Relaxed structures from a DFT study of Ti substituting for Sc at the coincidence interface of Al3Sc(111) with Si-terminated 3C-SiC(111)

They can include metastable forms and reference structures, such as a clean host or a free molecule. Learned potentials proposed many of the starting structures, and made any amorphous part.

A periodic cell (Al72C52Sc23Si52Ti), relaxed in r2SCAN with the first 42 atoms held:
200
Lattice="11.5584 0 0 -5.7792 10.0099 0 -5.7792 3.3366 24.418" pbc="T T T"
Si -1.353 5.386 20.948
Si -3.546 7.731 20.938
Si -0.467 8.432 20.938
Si -5.741 10.021 20.948
Si -2.613 10.748 20.938
Si 0.468 11.504 20.948
Si 0.934 3.042 20.951
Si 4.047 3.822 20.981
Si -4.425 4.646 20.951
Si 1.764 6.127 20.981
Si -6.657 6.952 20.981
Si 2.645 9.213 20.951
Si -7.988 12.307 20.989
C -3.136 5.917 21.523
C -0.034 6.62 21.521
C -5.331 8.262 21.521
C -2.209 8.97 21.458
C 0.899 9.693 21.523
C -4.389 11.3 21.523
C -1.26 12.028 21.521
C -0.912 3.6 21.637
C 2.263 4.311 21.634
C -6.189 5.163 21.634
C 3.079 7.427 21.634
C -7.508 10.533 21.637
C -9.764 12.778 21.637
Sc -5.177 3.928 23.545
Al -2.055 3.921 23.535
Sc 0.688 4.052 23.545
Al -0.542 6.639 23.52
Al -5.061 8.692 23.52
Sc -7.916 8.92 23.545
Al -6.658 11.362 23.535
Al -9.471 11.628 23.535
Al -1.023 11.58 23.52
Al 3.391 4.073 23.639
Al -6.547 6.259 23.639
Al -3.393 6.317 23.55
Al 2.309 6.569 23.639
Al 0.681 9.271 23.55
Al -3.914 11.323 23.55
Sc -2.209 8.97 23.655
Al -0.744 1.417 1.527
Al 2.146 1.414 1.467
Al 5.039 1.483 1.459
Al 7.855 1.467 1.526
Sc 0.725 3.883 1.47
Al -2.18 4.006 1.528
Al 3.621 3.965 1.528
Sc 6.509 4.045 1.47
Al -0.759 6.437 1.458
Al 2.1 6.422 1.528
Al -3.621 6.509 1.467
Al 4.988 6.512 1.527
Al -5.129 8.979 1.457
Sc -2.209 8.97 1.5
Al 0.627 8.978 1.467
Sc 3.477 8.972 1.469
Sc 3.583 2.285 3.838
Sc 9.349 2.296 3.823
Sc 0.665 7.296 3.837
Sc 6.463 7.318 3.837
Al 0.691 2.281 3.86
Al 6.462 2.307 3.87
Al -0.757 4.792 3.869
Al 2.137 4.789 3.875
Al 5.017 4.814 3.876
Al 7.912 4.815 3.858
Al -2.21 7.297 3.867
Al 3.555 7.296 3.876
Al -3.658 9.807 3.868
Al -0.759 9.805 3.866
Al 2.107 9.803 3.86
Al 5.003 9.799 3.869
Al -0.767 3.14 6.193
Al 2.131 3.141 6.229
Al 5.01 3.121 6.239
Al 7.895 3.125 6.191
Al 0.673 5.64 6.237
Al 6.445 5.633 6.231
Al -3.661 8.141 6.241
Al -0.768 8.127 6.237
Al 2.131 8.124 6.231
Al 5.022 8.136 6.236
Al -2.202 10.639 6.238
Al 3.577 10.633 6.191
Sc -2.231 5.646 6.264
Sc 3.568 5.632 6.283
Sc -5.08 10.649 6.264
Sc 0.679 10.614 6.264
Al 7.924 1.429 8.547
Al -0.75 1.496 8.545
Al -2.249 3.961 8.546
Al 5.038 1.427 8.65
Sc 6.437 3.91 8.581
Sc 0.641 4.009 8.579
Al 3.565 3.958 8.649
Al -0.809 6.461 8.65
Al 2.12 6.471 8.65
Al 5.018 6.467 8.649
Al -5.084 9.008 8.649
Sc -2.211 8.969 8.593
Sc 3.625 8.978 8.58
Al 2.147 1.505 8.667
Al -3.705 6.465 8.666
Al 0.705 8.928 8.669
Ti -2.212 2.296 10.629
Al 6.61 2.153 10.96
Al 0.604 2.436 11.014
Al -3.743 4.664 11.014
Al -0.968 4.736 10.959
Al 2.13 4.82 10.976
Al 4.989 4.793 10.978
Al -2.337 7.28 10.968
Al 3.582 7.282 10.977
Al -0.688 9.705 10.968
Al 2.281 9.797 11.013
Al -3.612 9.92 10.967
Al -6.499 10.007 10.96
Sc 3.701 2.285 11.065
Sc 0.6 7.189 11.064
Sc -5.159 7.421 11.063
Si -2.21 2.297 13.297
Si 0.895 3.029 13.449
Si 4.013 3.87 13.442
Si -4.396 4.619 13.45
Si -1.271 5.363 13.441
Si 1.821 6.132 13.442
Si 4.875 6.899 13.443
Si -3.465 7.646 13.428
Si -0.436 8.546 13.428
Si 2.651 9.253 13.449
Si -5.803 9.96 13.442
Si -2.73 10.718 13.428
Si 0.445 11.587 13.442
C 4.411 2.04 13.999
C 0.037 6.702 13.998
C -5.298 8.159 13.999
C 7.571 2.826 14.072
C -0.862 3.573 14.072
C 2.237 4.345 14.065
C 5.353 5.124 14.066
C -3.045 5.88 14.078
C 3.119 7.433 14.066
C -2.21 8.97 14.066
C 0.884 9.792 14.078
C -7.558 10.503 14.072
C -4.468 11.239 14.079
Si -3.984 2.808 15.949
Si -0.879 3.579 15.948
Si 0.028 6.684 15.935
Si -5.309 8.176 15.936
Si -7.544 10.514 15.949
Si -1.348 12.052 15.935
Si 2.23 4.356 15.962
Si 5.346 5.112 15.963
Si -3.076 5.878 15.963
Si 3.133 7.433 15.963
Si -2.209 8.97 15.957
Si 0.902 9.766 15.963
Si -4.454 11.267 15.963
C -1.753 7.176 16.546
C -3.991 9.472 16.546
C -0.884 10.263 16.546
C 2.665 2.557 16.554
C 5.778 3.312 16.552
C -2.655 4.086 16.57
C 0.455 4.882 16.551
C 3.57 5.634 16.571
C -4.871 6.388 16.555
C 1.358 7.956 16.554
C -7.083 8.707 16.552
C 2.243 11.027 16.57
C -6.217 11.798 16.57
Si -1.766 7.174 18.443
Si -3.986 9.485 18.444
Si -0.875 10.252 18.443
Si 2.682 2.555 18.455
Si 5.787 3.306 18.453
Si -2.657 4.085 18.458
Si 0.446 4.878 18.453
Si 3.57 5.634 18.468
Si -4.878 6.403 18.456
Si 1.348 7.943 18.456
Si -7.081 8.717 18.453
Si 2.246 11.025 18.458
Si -6.216 11.801 18.458
C -3.552 7.685 19.034
C -0.424 8.45 19.033
C -2.65 10.776 19.034
C 0.892 3.087 19.061
C 4.018 3.84 19.078
C -4.443 4.587 19.061
C -1.339 5.37 19.051
C 1.793 6.143 19.078
C -6.659 6.918 19.078
C 2.704 9.227 19.061
C -5.761 10.018 19.051
C 0.475 11.523 19.051
C -7.988 12.307 19.089

A periodic cell (Al72C52Sc23Si52Ti), relaxed in r2SCAN with the first 42 atoms held:
200
Lattice="11.5584 0 0 -5.7792 10.0099 0 -5.7792 3.3366 24.418" pbc="T T T"
Si -1.353 5.386 20.948
Si -3.546 7.731 20.938
Si -0.467 8.432 20.938
Si -5.741 10.021 20.948
Si -2.613 10.748 20.938
Si 0.468 11.504 20.948
Si 0.934 3.042 20.951
Si 4.047 3.822 20.981
Si -4.425 4.646 20.951
Si 1.764 6.127 20.981
Si -6.657 6.952 20.981
Si 2.645 9.213 20.951
Si -7.988 12.307 20.989
C -3.136 5.917 21.523
C -0.034 6.62 21.521
C -5.331 8.262 21.521
C -2.209 8.97 21.458
C 0.899 9.693 21.523
C -4.389 11.3 21.523
C -1.26 12.028 21.521
C -0.912 3.6 21.637
C 2.263 4.311 21.634
C -6.189 5.163 21.634
C 3.079 7.427 21.634
C -7.508 10.533 21.637
C -9.764 12.778 21.637
Sc -5.177 3.928 23.545
Al -2.055 3.921 23.535
Sc 0.688 4.052 23.545
Al -0.542 6.639 23.52
Al -5.061 8.692 23.52
Sc -7.916 8.92 23.545
Al -6.658 11.362 23.535
Al -9.471 11.628 23.535
Al -1.023 11.58 23.52
Al 3.391 4.073 23.639
Al -6.547 6.259 23.639
Al -3.393 6.317 23.55
Al 2.309 6.569 23.639
Al 0.681 9.271 23.55
Al -3.914 11.323 23.55
Sc -2.209 8.97 23.655
Al -0.745 1.417 1.525
Al 2.147 1.416 1.465
Al 5.039 1.485 1.458
Al 7.856 1.468 1.525
Sc 0.726 3.884 1.471
Al -2.18 4.006 1.526
Al 3.621 3.966 1.528
Sc 6.507 4.045 1.471
Al -0.758 6.437 1.457
Al 2.101 6.423 1.528
Al -3.623 6.509 1.466
Al 4.988 6.512 1.527
Al -5.13 8.979 1.456
Sc -2.209 8.97 1.503
Al 0.628 8.977 1.466
Sc 3.477 8.971 1.47
Sc 3.581 2.28 3.841
Sc 9.349 2.297 3.824
Sc 0.66 7.3 3.841
Sc 6.467 7.321 3.841
Al 0.69 2.283 3.855
Al 6.461 2.309 3.866
Al -0.756 4.792 3.865
Al 2.138 4.791 3.873
Al 5.015 4.815 3.874
Al 7.911 4.816 3.853
Al -2.211 7.302 3.866
Al 3.555 7.296 3.874
Al -3.654 9.805 3.867
Al -0.764 9.804 3.864
Al 2.108 9.803 3.856
Al 5.003 9.8 3.866
Al -0.767 3.144 6.194
Al 2.132 3.14 6.229
Al 5.003 3.117 6.239
Al 7.892 3.125 6.193
Sc -2.229 5.648 6.242
Al 0.671 5.649 6.236
Al 6.446 5.637 6.231
Al 2.127 8.126 6.231
Al 5.029 8.134 6.236
Sc -5.081 10.647 6.242
Sc 0.677 10.617 6.242
Al 3.579 10.631 6.193
Sc 3.568 5.634 6.28
Al -0.785 8.139 6.257
Al -3.644 8.151 6.261
Al -2.204 10.621 6.26
Al 7.901 1.413 8.532
Al -0.724 1.486 8.53
Al -2.254 3.991 8.53
Al 5 1.39 8.628
Al 2.166 1.473 8.637
Al 3.56 3.948 8.627
Sc 6.429 3.904 8.579
Sc 0.638 4.02 8.577
Al -3.687 6.5 8.636
Al -0.824 6.515 8.628
Al 2.112 6.483 8.627
Al 5.031 6.47 8.626
Al 0.665 8.93 8.638
Al -5.032 8.994 8.627
Ti -2.212 8.971 8.565
Sc 3.634 8.976 8.578
Sc -2.212 2.297 10.716
Al 6.522 2.13 10.935
Al -0.945 4.824 10.934
Al -2.317 7.315 10.92
Al -0.727 9.708 10.921
Al -6.436 9.944 10.936
Al -3.594 9.888 10.921
Sc 3.666 2.301 11.031
Al 0.674 2.432 10.988
Al -3.774 4.729 10.987
Al 2.136 4.837 10.967
Al 4.971 4.794 10.969
Sc 0.63 7.213 11.029
Al 3.591 7.27 10.969
Sc -5.155 7.386 11.029
Al 2.242 9.739 10.987
Si -2.209 2.297 13.403
Si 0.89 3.026 13.442
Si 4.013 3.866 13.431
Si -4.39 4.616 13.443
Si -1.272 5.349 13.435
Si 1.819 6.135 13.431
Si 4.879 6.9 13.431
Si -3.471 7.652 13.419
Si -0.439 8.537 13.419
Si 2.652 9.26 13.442
Si -5.814 9.969 13.436
Si -2.72 10.719 13.419
Si 0.459 11.592 13.437
C 4.418 2.039 13.995
C 0.033 6.697 13.995
C -5.299 8.165 13.995
C 7.564 2.832 14.1
C -0.853 3.576 14.099
C 2.235 4.344 14.058
C 5.355 5.122 14.059
C -3.044 5.882 14.067
C 3.121 7.435 14.059
C -2.21 8.97 14.056
C 0.882 9.791 14.067
C -7.558 10.494 14.1
C -4.466 11.237 14.067
Si 0.028 6.683 15.932
Si -5.309 8.176 15.933
Si -1.347 12.051 15.933
Si -3.99 2.811 15.966
Si -0.873 3.582 15.966
Si 2.231 4.357 15.957
Si 5.346 5.112 15.958
Si -3.076 5.88 15.957
Si 3.134 7.432 15.957
Si -2.209 8.97 15.952
Si 0.901 9.765 15.957
Si -7.543 10.507 15.966
Si -4.452 11.266 15.957
C -1.753 7.177 16.543
C -3.99 9.472 16.543
C -0.884 10.262 16.543
C 2.665 2.556 16.55
C 5.774 3.314 16.558
C -2.654 4.089 16.575
C 0.46 4.885 16.557
C 3.57 5.633 16.567
C -4.87 6.388 16.551
C 1.358 7.957 16.551
C -7.082 8.702 16.558
C 2.241 11.026 16.575
C -6.214 11.796 16.575
Si -1.766 7.175 18.441
Si -3.985 9.485 18.442
Si -0.875 10.251 18.441
Si 2.681 2.555 18.453
Si 5.784 3.307 18.456
Si -2.656 4.087 18.461
Si 0.449 4.88 18.455
Si 3.57 5.634 18.466
Si -4.877 6.403 18.453
Si 1.349 7.943 18.453
Si -7.08 8.714 18.455
Si 2.244 11.024 18.461
Si -6.214 11.8 18.461
C -3.552 7.685 19.032
C -0.424 8.45 19.032
C -2.65 10.776 19.032
C 0.893 3.087 19.062
C 4.017 3.84 19.079
C -4.444 4.587 19.062
C -1.338 5.371 19.052
C 1.795 6.144 19.079
C -6.658 6.917 19.079
C 2.705 9.226 19.062
C -5.761 10.016 19.052
C 0.473 11.524 19.052
C -7.988 12.307 19.089

A periodic cell (Al72C52Sc23Si52Ti), relaxed in r2SCAN with the first 42 atoms held:
200
Lattice="11.5584 0 0 -5.7792 10.0099 0 -5.7792 3.3366 24.418" pbc="T T T"
Si -1.353 5.386 20.948
Si -3.546 7.731 20.938
Si -0.467 8.432 20.938
Si -5.741 10.021 20.948
Si -2.613 10.748 20.938
Si 0.468 11.504 20.948
Si 0.934 3.042 20.951
Si 4.047 3.822 20.981
Si -4.425 4.646 20.951
Si 1.764 6.127 20.981
Si -6.657 6.952 20.981
Si 2.645 9.213 20.951
Si -7.988 12.307 20.989
C -3.136 5.917 21.523
C -0.034 6.62 21.521
C -5.331 8.262 21.521
C -2.209 8.97 21.458
C 0.899 9.693 21.523
C -4.389 11.3 21.523
C -1.26 12.028 21.521
C -0.912 3.6 21.637
C 2.263 4.311 21.634
C -6.189 5.163 21.634
C 3.079 7.427 21.634
C -7.508 10.533 21.637
C -9.764 12.778 21.637
Sc -5.177 3.928 23.545
Al -2.055 3.921 23.535
Sc 0.688 4.052 23.545
Al -0.542 6.639 23.52
Al -5.061 8.692 23.52
Sc -7.916 8.92 23.545
Al -6.658 11.362 23.535
Al -9.471 11.628 23.535
Al -1.023 11.58 23.52
Al 3.391 4.073 23.639
Al -6.547 6.259 23.639
Al -3.393 6.317 23.55
Al 2.309 6.569 23.639
Al 0.681 9.271 23.55
Al -3.914 11.323 23.55
Sc -2.209 8.97 23.655
Al -0.739 1.418 1.527
Al 2.149 1.415 1.466
Al 5.043 1.484 1.458
Al 7.862 1.469 1.526
Sc 0.73 3.884 1.47
Al -2.175 4.005 1.527
Al 3.625 3.966 1.527
Sc 6.512 4.046 1.473
Al -0.754 6.438 1.456
Al 2.105 6.424 1.526
Al -3.617 6.511 1.466
Al 4.994 6.515 1.526
Al -5.124 8.982 1.458
Sc -2.204 8.972 1.499
Al 0.632 8.98 1.465
Sc 3.482 8.973 1.468
Sc 3.597 2.291 3.841
Sc 9.353 2.301 3.832
Sc 0.674 7.298 3.833
Sc 6.472 7.316 3.842
Al 0.699 2.282 3.855
Al 6.472 2.316 3.87
Al -0.747 4.793 3.865
Al 2.146 4.791 3.873
Al 5.029 4.815 3.878
Al 7.919 4.816 3.857
Al -2.201 7.3 3.86
Al 3.566 7.301 3.874
Al -3.65 9.81 3.861
Al -0.751 9.809 3.859
Al 2.119 9.806 3.855
Al 5.013 9.804 3.866
Al -0.756 3.143 6.199
Al 2.151 3.142 6.231
Al 7.895 3.138 6.215
Al 0.687 5.641 6.232
Sc -2.211 5.656 6.243
Al -3.65 8.141 6.235
Al -0.754 8.132 6.224
Al 2.147 8.13 6.227
Al 5.04 8.135 6.237
Sc 0.689 10.615 6.242
Al 3.591 10.638 6.197
Al -2.188 10.652 6.233
Al 5.042 3.136 6.26
Sc 3.579 5.639 6.271
Al 6.461 5.621 6.254
Sc -5.06 10.648 6.252
Al -0.724 1.494 8.523
Al 7.908 1.458 8.525
Ti 6.47 3.913 8.537
Al -2.268 3.987 8.526
Al 2.179 1.51 8.64
Al 5.065 1.476 8.624
Sc 0.665 4.016 8.58
Al 3.632 3.96 8.632
Al -3.7 6.442 8.645
Al 5.056 6.428 8.641
Al -0.79 6.473 8.626
Al 2.15 6.469 8.639
Al 0.719 8.94 8.649
Al -5.059 8.987 8.624
Sc -2.189 8.978 8.572
Sc 3.642 8.976 8.582
Sc -2.199 2.303 10.717
Al 6.549 2.179 10.912
Al -3.773 4.722 10.948
Al -0.932 4.816 10.932
Al 5.034 4.78 10.92
Al -6.442 9.948 10.937
Sc 3.697 2.285 11.043
Al 0.693 2.45 10.999
Al 2.185 4.835 10.969
Sc 0.642 7.212 11.028
Al -2.31 7.292 10.958
Al 3.621 7.255 10.975
Sc -5.134 7.406 11.049
Al -0.678 9.716 10.953
Al 2.259 9.747 10.992
Al -3.584 9.908 10.957
Si -2.207 2.294 13.404
Si 0.883 3.026 13.45
Si 4.003 3.867 13.428
Si -4.402 4.609 13.429
Si -1.276 5.347 13.435
Si 1.817 6.133 13.437
Si 4.869 6.906 13.431
Si -3.466 7.647 13.419
Si -0.436 8.541 13.418
Si 2.65 9.262 13.446
Si -5.814 9.969 13.44
Si -2.733 10.721 13.421
Si 0.449 11.593 13.435
C 4.411 2.041 13.99
C 5.346 5.122 14.05
C 0.031 6.696 13.994
C -5.301 8.162 13.992
C 7.558 2.83 14.092
C -0.858 3.576 14.103
C 2.229 4.345 14.062
C -3.053 5.872 14.061
C 3.114 7.437 14.064
C -2.211 8.97 14.057
C 0.882 9.795 14.07
C -7.559 10.493 14.103
C -4.473 11.24 14.076
Si 0.025 6.682 15.932
Si -5.311 8.175 15.932
Si -1.35 12.052 15.931
Si -3.993 2.811 15.963
Si -0.876 3.582 15.969
Si 2.228 4.357 15.96
Si 5.341 5.112 15.953
Si -3.081 5.874 15.954
Si 3.13 7.433 15.961
Si -2.212 8.97 15.951
Si 0.899 9.767 15.959
Si -7.545 10.508 15.969
Si -4.456 11.267 15.962
C -4.874 6.386 16.548
C -1.757 7.174 16.54
C -3.993 9.471 16.544
C -0.887 10.263 16.543
C 2.662 2.556 16.552
C 5.771 3.315 16.555
C -2.658 4.087 16.575
C 0.457 4.885 16.559
C 3.568 5.634 16.567
C 1.354 7.957 16.551
C -7.083 8.702 16.559
C 2.239 11.027 16.576
C -6.217 11.797 16.579
Si -1.769 7.173 18.44
Si -3.986 9.484 18.442
Si -0.877 10.251 18.441
Si 2.681 2.555 18.454
Si 5.783 3.307 18.454
Si -2.659 4.086 18.461
Si 0.447 4.88 18.456
Si 3.57 5.634 18.466
Si -4.879 6.402 18.452
Si 1.347 7.943 18.454
Si -7.081 8.714 18.456
Si 2.243 11.025 18.461
Si -6.216 11.8 18.463
C -3.554 7.684 19.032
C -0.426 8.449 19.032
C -2.651 10.776 19.033
C 0.892 3.088 19.063
C 4.016 3.84 19.079
C -4.445 4.587 19.062
C -1.34 5.371 19.052
C 1.793 6.144 19.079
C -6.659 6.916 19.079
C 2.703 9.226 19.062
C -5.762 10.016 19.053
C 0.472 11.524 19.052
C -7.989 12.307 19.09

A periodic cell (Al72C52Sc23Si52Ti), relaxed in r2SCAN with the first 42 atoms held:
200
Lattice="11.5584 0 0 -5.7792 10.0099 0 -5.7792 3.3366 24.418" pbc="T T T"
Si -1.353 5.386 20.948
Si -3.546 7.731 20.938
Si -0.467 8.432 20.938
Si -5.741 10.021 20.948
Si -2.613 10.748 20.938
Si 0.468 11.504 20.948
Si 0.934 3.042 20.951
Si 4.047 3.822 20.981
Si -4.425 4.646 20.951
Si 1.764 6.127 20.981
Si -6.657 6.952 20.981
Si 2.645 9.213 20.951
Si -7.988 12.307 20.989
C -3.136 5.917 21.523
C -0.034 6.62 21.521
C -5.331 8.262 21.521
C -2.209 8.97 21.458
C 0.899 9.693 21.523
C -4.389 11.3 21.523
C -1.26 12.028 21.521
C -0.912 3.6 21.637
C 2.263 4.311 21.634
C -6.189 5.163 21.634
C 3.079 7.427 21.634
C -7.508 10.533 21.637
C -9.764 12.778 21.637
Sc -5.177 3.928 23.545
Al -2.055 3.921 23.535
Sc 0.688 4.052 23.545
Al -0.542 6.639 23.52
Al -5.061 8.692 23.52
Sc -7.916 8.92 23.545
Al -6.658 11.362 23.535
Al -9.471 11.628 23.535
Al -1.023 11.58 23.52
Al 3.391 4.073 23.639
Al -6.547 6.259 23.639
Al -3.393 6.317 23.55
Al 2.309 6.569 23.639
Al 0.681 9.271 23.55
Al -3.914 11.323 23.55
Sc -2.209 8.97 23.655
Al -5.128 8.972 1.45
Al -0.742 1.409 1.523
Al 2.147 1.405 1.462
Al 5.041 1.474 1.456
Al 7.857 1.458 1.524
Sc 0.728 3.874 1.466
Al -2.178 3.995 1.524
Al 3.623 3.955 1.522
Sc 6.51 4.036 1.468
Al -0.757 6.428 1.454
Al 2.1 6.413 1.523
Al -3.618 6.499 1.46
Al 4.989 6.502 1.52
Sc -2.208 8.961 1.496
Al 0.628 8.97 1.463
Sc 3.478 8.962 1.466
Sc 3.585 2.268 3.83
Sc 9.352 2.277 3.82
Al 7.917 4.795 3.849
Sc 0.667 7.278 3.829
Sc 6.465 7.301 3.818
Al 0.692 2.265 3.851
Al 6.465 2.289 3.861
Al -0.753 4.771 3.862
Al 2.139 4.771 3.869
Al 5.019 4.796 3.868
Al -2.206 7.277 3.854
Al 3.556 7.279 3.868
Al -3.656 9.791 3.856
Al -0.757 9.789 3.855
Al 2.11 9.786 3.851
Al 5.006 9.785 3.859
Al -0.761 3.114 6.196
Al 2.133 3.115 6.224
Al 5.014 3.096 6.231
Al 7.899 3.099 6.188
Sc -2.224 5.623 6.243
Al 0.677 5.611 6.233
Al 6.451 5.608 6.207
Al -3.662 8.111 6.215
Al -0.765 8.103 6.219
Al 2.132 8.101 6.219
Al 5.028 8.11 6.215
Sc -5.072 10.617 6.248
Al -2.201 10.613 6.222
Sc 0.676 10.589 6.244
Al 3.582 10.607 6.19
Sc 3.572 5.608 6.272
Al -0.718 1.443 8.543
Al 7.914 1.393 8.53
Al -2.24 3.942 8.53
Al 5.025 1.401 8.626
Al 3.57 3.934 8.642
Sc 6.44 3.888 8.575
Sc 0.654 3.974 8.586
Al -3.704 6.435 8.609
Al -0.797 6.437 8.628
Al 2.128 6.442 8.637
Al 5.03 6.436 8.608
Al -5.074 8.942 8.617
Sc -2.212 8.934 8.565
Al 0.698 8.899 8.646
Sc 3.625 8.947 8.569
Al 2.15 1.46 8.654
Sc -2.197 2.242 10.738
Ti -5.133 7.286 10.821
Al 6.533 2.123 10.939
Al -0.939 4.771 10.937
Al -2.383 7.25 10.937
Sc 3.676 2.251 11.048
Al 0.688 2.393 11.009
Al -3.786 4.723 11.007
Al 2.163 4.814 10.982
Al 5.006 4.792 10.978
Sc 0.615 7.175 11.048
Al 3.676 7.252 10.953
Al -0.723 9.664 10.968
Al 2.251 9.685 10.992
Al -6.417 9.813 10.969
Al -3.632 9.807 10.973
Si -2.213 2.306 13.422
Si 4.019 3.881 13.43
Si -1.28 5.368 13.437
Si 1.835 6.142 13.43
Si 4.947 6.936 13.395
Si -3.544 7.659 13.402
Si -0.444 8.549 13.422
Si -2.737 10.723 13.426
Si 0.459 11.592 13.442
Si 0.885 3.036 13.453
Si -4.385 4.605 13.452
Si 2.656 9.269 13.452
Si -5.824 9.993 13.475
C 4.415 2.048 13.988
C 5.367 5.138 14.047
C 0.039 6.708 13.985
C 3.147 7.442 14.037
C -2.229 8.966 14.046
C 7.563 2.83 14.111
C -0.859 3.593 14.103
C 2.239 4.353 14.059
C -3.06 5.894 14.063
C -5.311 8.206 14.061
C 0.883 9.796 14.074
C -7.567 10.511 14.12
C -4.473 11.256 14.088
Si 0.03 6.69 15.928
Si 3.145 7.44 15.946
Si -2.218 8.973 15.945
Si -1.349 12.058 15.931
Si -3.992 2.816 15.974
Si -0.876 3.594 15.971
Si 2.233 4.365 15.959
Si 5.349 5.125 15.951
Si -3.082 5.89 15.954
Si -5.315 8.199 15.96
Si 0.901 9.771 15.96
Si -7.55 10.518 15.982
Si -4.454 11.278 15.972
C -1.753 7.182 16.539
C 1.362 7.961 16.544
C -0.888 10.267 16.538
C 2.666 2.566 16.555
C 5.772 3.323 16.556
C -2.657 4.098 16.577
C 0.461 4.893 16.557
C 3.573 5.642 16.563
C -4.873 6.399 16.558
C -7.089 8.713 16.573
C -3.989 9.485 16.559
C 2.236 11.033 16.586
C -6.218 11.808 16.583
Si -1.766 7.179 18.439
Si -3.983 9.492 18.448
Si -0.877 10.255 18.439
Si 2.683 2.561 18.456
Si 5.782 3.312 18.455
Si -2.658 4.092 18.462
Si 0.449 4.885 18.455
Si 3.572 5.639 18.465
Si -4.878 6.407 18.456
Si 1.35 7.946 18.45
Si -7.085 8.72 18.463
Si 2.241 11.029 18.467
Si -6.216 11.806 18.466
C -3.551 7.689 19.034
C -0.424 8.453 19.03
C -2.649 10.782 19.036
C 0.893 3.093 19.064
C 4.017 3.846 19.08
C -4.445 4.59 19.064
C -1.338 5.375 19.052
C 1.795 6.148 19.078
C -6.659 6.921 19.081
C 2.701 9.23 19.067
C -5.762 10.021 19.056
C 0.47 11.527 19.053
C -7.99 12.312 19.092
